Simulation summary

Cu1 Pt2 W1 in P4/mmm, #123 by EAM (force field) → elastic stiffness c44 71.99 GPa, ν (Hill average) 0.383, speed of sound (longitudinal, polycrystalline) 3.741 km/s, polycrystalline shear wave velocity 1.632 km/s, Debye temperature from elastic wave velocities 223.9 K
Ca2SeH2 in I4/mmm by PET-OMAD-S (machine-learned potential) → elastic stiffness c44 6.55 GPa, ν (Hill average) 0.313, speed of sound (longitudinal, polycrystalline) 5.282 km/s, polycrystalline shear wave velocity 2.756 km/s, Debye temperature from elastic wave velocities 363.2 K
Ag2 La1 Mg1 in R3̄m, #166 by MACE-MPA-0 (machine-learned potential) → elastic stiffness c44 25.66 GPa, ν (Hill average) 0.329, speed of sound (longitudinal, polycrystalline) 3.528 km/s, polycrystalline shear wave velocity 1.781 km/s, Debye temperature from elastic wave velocities 204.4 K
Cu1 Mg1 Ni1 Sc1 in F4̄3m, #216 by PBEsol → elastic stiffness c44 53.41 GPa, Drude plasma energy ħω_p averaged over directions 5.986 eV, ρ0λ averaged over transport directions 7.969 10⁻¹⁶ Ω m², ν (Hill average) 0.316, speed of sound (longitudinal, polycrystalline) 5.392 km/s, polycrystalline shear wave velocity 2.796 km/s
Bi1 Sb1 Sn2 Te5 in R3m, #160 by rVV10 → elastic stiffness c44 9.94 GPa, ν (Hill average) 0.321
Al4 Ga2 Pd1 Y1 in P4/mmm, #123 by MACE-MPA-0 (machine-learned potential) → elastic stiffness c44 48.74 GPa, ν (Hill average) 0.305, speed of sound (longitudinal, polycrystalline) 5.445 km/s, polycrystalline shear wave velocity 2.882 km/s, Debye temperature from elastic wave velocities 362.6 K
Al1 As1 H1 Rb1 in P3m1, #156 by PET-OMat-S (machine-learned potential) → elastic stiffness c44 18.63 GPa, ν (Hill average) 0.240, speed of sound (longitudinal, polycrystalline) 4.211 km/s, polycrystalline shear wave velocity 2.463 km/s, Debye temperature from elastic wave velocities 283.0 K
C1 Nb1 Si1 Ti1 in P6₃mc, #186 by PET-MAD-S 1.6 (machine-learned potential) → elastic stiffness c44 155.7 GPa, ν (Hill average) 0.282, speed of sound (longitudinal, polycrystalline) 7.264 km/s, polycrystalline shear wave velocity 4.003 km/s, Debye temperature from elastic wave velocities 559.6 K
In1 Ir1 Mg1 Zr1 in F4̄3m, #216 by LDA → elastic stiffness c44 102.7 GPa, ν (Hill average) 0.342
Al1 Ir3 Si2 in P4/mmm, #123 by PET-OMAD-S (machine-learned potential) → elastic stiffness c44 71.25 GPa, ν (Hill average) 0.341, speed of sound (longitudinal, polycrystalline) 5.088 km/s, polycrystalline shear wave velocity 2.499 km/s, Debye temperature from elastic wave velocities 353.0 K
ordered CdSn₀.₅Si₀.₅Sb₂ in I4̄, #82 by SevenNet-l3i5 (machine-learned potential) → elastic stiffness c44 12.54 GPa, ν (Hill average) 0.371, speed of sound (longitudinal, polycrystalline) 3.161 km/s, polycrystalline shear wave velocity 1.432 km/s, Debye temperature from elastic wave velocities 148.3 K
ordered CdSe₀.₈Te₀.₂ in R3̄m, #166 by PET-MAD-S 1.6 (machine-learned potential) → elastic stiffness c44 31.44 GPa, ν (Hill average) 0.295, speed of sound (longitudinal, polycrystalline) 3.767 km/s, polycrystalline shear wave velocity 2.031 km/s, Debye temperature from elastic wave velocities 234.2 K